According to HSE06, rhombohedral Co₂RhAl₄ [R-3m] has an average DOS within approximately ±0.2 eV of the Fermi level of 0.477 states/eV per atom.
According to r²SCAN, orthorhombic LaNi₄Co [Cmmm] has an average DOS within approximately ±0.2 eV of the Fermi level of 0.739 states/eV per atom, a spin polarisation of the electronic states near the Fermi level of -56.66 % and a maximum local spin moment of 1.837 μ_B.
At the LDA (VWN) level, hexagonal La₆InSn₂ [P-62m] shows an average DOS within approximately ±0.2 eV of the Fermi level of 1.488 states/eV per atom.
According to OFR2, tetragonal HfZrGe₂As₂ [P4mm] has an average DOS within approximately ±0.2 eV of the Fermi level of 0.336 states/eV per atom.
At the AM05 level, hexagonal Mo₂CrN [P6₃/mmc] shows an average DOS within approximately ±0.2 eV of the Fermi level of 1.067 states/eV per atom, a spin polarisation of the electronic states near the Fermi level of -13.95 % and a maximum local spin moment of 1.131 μ_B.
At the PBEsol level, Gd3Pb7 [Cmmm] (on the lattice of Gd3Sn7) shows an average DOS within approximately ±0.2 eV of the Fermi level of 0.508 states/eV per atom, a spin polarisation of the electronic states near the Fermi level of -23.67 %, a modulus of rigidity (Hill average) of 37.81 GPa, a Hill Young's modulus E_H of 98.68 GPa, a maximum local spin moment of 7.006 μ_B and a VRH Poisson's ratio of 0.305.
At the OFR2 level, hexagonal NbCoSn [P-62m] shows an average DOS within approximately ±0.2 eV of the Fermi level of 0.838 states/eV per atom.
At the LDA (VWN) level, tetragonal CoNi₂Ga [P4/mmm] shows an average DOS within approximately ±0.2 eV of the Fermi level of 1.248 states/eV per atom, an avg. Fermi velocity v_F of 1.879 10⁵ m/s, a spin polarisation of the electronic states near the Fermi level of -69.94 % and a maximum local spin moment of 1.238 μ_B.